{"formula": "TiMoSe4", "sg": "C2/m, #12", "xc": "LDA", "near-Fermi-level density of states (DOS, window half-width ≈ 0.2 eV) [states/eV per atom]": 0.641}
{"formula": "Ag5ZrLu4", "sg": "P4/mmm, #123", "case": "at the lattice parameters of Sc4ZrAg5", "xc": "vdW-DF-cx", "near-Fermi-level density of states (DOS, window half-width ≈ 0.2 eV) [states/eV per atom]": 0.724}
{"formula": "MnTaVGe", "sg": "F-43m, #216", "case": "at the lattice parameters of VCrMnGe", "xc": "SCAN", "remark": "doubtful: the cells may be in different spin or electronic states, so their differences needn't come from the stated change", "near-Fermi-level density of states (DOS, window half-width ≈ 0.2 eV) [states/eV per atom]": 0.749, "Fermi velocity averaged over the Fermi surface [10⁵ m/s]": 2.471}
{"formula": "Hf3Sc3CoSb2", "sg": "P-62m", "xc": "rSCAN", "near-Fermi-level density of states (DOS, window half-width ≈ 0.2 eV) [states/eV per atom]": 1.228}
{"formula": "Zn6AgCuMg", "sg": "Cm, #8", "case": "(010) biaxial strain, ε = +1.5%", "xc": "r²SCAN+D3(BJ)", "near-Fermi-level density of states (DOS, window half-width ≈ 0.2 eV) [states/eV per atom]": 0.256}
{"formula": "Mn3Ta5", "sg": "P4/mmm, #123", "case": "under uniaxial strain of +2.25% in the [001] direction, other dimensions fixed", "xc": "TM", "near-Fermi-level density of states (DOS, window half-width ≈ 0.2 eV) [states/eV per atom]": 0.345}
{"formula": "Al5Pt4Ge", "sg": "Cmmm, #65", "case": "at the lattice parameters of Ru4Al5Ge", "xc": "WC", "near-Fermi-level density of states (DOS, window half-width ≈ 0.2 eV) [states/eV per atom]": 0.248}
{"formula": "Co2CrGe", "sg": "P4/mmm, #123", "xc": "r2SCAN", "near-Fermi-level density of states (DOS, window half-width ≈ 0.2 eV) [states/eV per atom]": 0.407, "Fermi velocity averaged over the Fermi surface [10⁵ m/s]": 3.022, "spin polarization around the Fermi energy [%]": 88.04, "maximum site-projected spin moment [μB]": 2.166}
{"formula": "Sn4Cu2La3", "sg": "C2/m, #12", "case": "(100) biaxial strain, ε = -1%", "xc": "r²SCAN+SOC", "near-Fermi-level density of states (DOS, window half-width ≈ 0.2 eV) [states/eV per atom]": 0.429}
{"formula": "Y4P3Bi", "sg": "Cmmm", "xc": "MS-PBEl", "near-Fermi-level density of states (DOS, window half-width ≈ 0.2 eV) [states/eV per atom]": 0.109}
{"formula": "Ca4Se3", "sg": "R-3m, #166", "xc": "rev-vdW-DF2", "near-Fermi-level density of states (DOS, window half-width ≈ 0.2 eV) [states/eV per atom]": 0.128}
{"formula": "In2NP", "sg": "R3m, #160", "xc": "PBEsol", "near-Fermi-level density of states (DOS, window half-width ≈ 0.2 eV) [states/eV per atom]": 0.129}
{"formula": "LaCoSb", "sg": "I41md", "xc": "r2SCAN", "near-Fermi-level density of states (DOS, window half-width ≈ 0.2 eV) [states/eV per atom]": 1.081, "G_VRH [GPa]": 19.21, "E_Hill [GPa]": 53.83, "elastic stiffness constant C11 [GPa]": 121.9, "elastic stiffness constant C12 [GPa]": 59.11, "elastic stiffness constant C13 [GPa]": 83.03}
{"formula": "Sn3Rh7", "sg": "C2/m, #12", "xc": "MS-PBEl", "near-Fermi-level density of states (DOS, window half-width ≈ 0.2 eV) [states/eV per atom]": 0.551}
{"formula": "RhNi5MnTa", "sg": "Pmmm, #47", "case": "-0.8% [010] uniaxial strain", "xc": "r2SCAN", "near-Fermi-level density of states (DOS, window half-width ≈ 0.2 eV) [states/eV per atom]": 0.653, "spin polarization around the Fermi energy [%]": -37.71, "maximum site-projected spin moment [μB]": 3.810, "strain energy per atom [meV atom⁻¹]": 0.687, "uniaxial stress (tension positive) [GPa]": -2.351}
{"formula": "Nb2Co2In", "sg": "P4/mbm", "xc": "BEEF-vdW", "near-Fermi-level density of states (DOS, window half-width ≈ 0.2 eV) [states/eV per atom]": 0.773}
{"formula": "Pd2Se3", "sg": "R-3m", "xc": "HSE06", "near-Fermi-level density of states (DOS, window half-width ≈ 0.2 eV) [states/eV per atom]": 0.435}
{"formula": "Mn8Ge", "sg": "I4/mmm", "xc": "PBEsol", "near-Fermi-level density of states (DOS, window half-width ≈ 0.2 eV) [states/eV per atom]": 1.219, "G_VRH [GPa]": 110.0, "E_Hill [GPa]": 290.9, "elastic stiffness constant C11 [GPa]": 420.2, "elastic stiffness constant C12 [GPa]": 162.2, "elastic stiffness constant C13 [GPa]": 231.5}
{"formula": "V2TaSi6", "sg": "C222, #21", "case": "(001) biaxial strain, ε = +1.5%", "xc": "vdW-DF3-opt2", "near-Fermi-level density of states (DOS, window half-width ≈ 0.2 eV) [states/eV per atom]": 0.476, "strain energy per atom [meV atom⁻¹]": 7.098, "average in-plane stress (σxx + σyy)/2 (tensile > 0) [GPa]": 5.544}
{"formula": "Pd4NiCo", "sg": "Amm2, #38", "xc": "vdW-DF2", "near-Fermi-level density of states (DOS, window half-width ≈ 0.2 eV) [states/eV per atom]": 1.513, "spin polarization around the Fermi energy [%]": -76.58, "maximum site-projected spin moment [μB]": 2.073}
{"formula": "Hg2Mg2Sr", "sg": "I4/mmm, #139", "xc": "LDA", "near-Fermi-level density of states (DOS, window half-width ≈ 0.2 eV) [states/eV per atom]": 0.540}
{"formula": "Ga2Cu6Ca", "sg": "P4/mmm, #123", "case": "at the lattice parameters of CaCu6Si2", "xc": "rMS-RPBEl", "near-Fermi-level density of states (DOS, window half-width ≈ 0.2 eV) [states/eV per atom]": 0.344}
{"formula": "SnTa2TiC4", "sg": "R3m, #160", "xc": "PBEsol", "near-Fermi-level density of states (DOS, window half-width ≈ 0.2 eV) [states/eV per atom]": 0.141}
{"formula": "FeSi", "sg": "P63/mmc, #194", "case": "NiAs-type before relaxation", "xc": "LDA", "near-Fermi-level density of states (DOS, window half-width ≈ 0.2 eV) [states/eV per atom]": 0.882, "Fermi velocity averaged over the Fermi surface [10⁵ m/s]": 3.341}